Computed values

PuTl3 (Pm-3m, No. 221), (111) plane strained biaxially by +4.5%, remaining dimensions unchanged by HSE06 (remark: doubtful: the result may have an error that comes from the set-up or the analysis) => largest single-site spin moment (m_max) 5.590 Bohr magnetons
RbLiTiF6 (P312, No. 149) by HSE06 => enthalpy of formation -3.4 eV per atom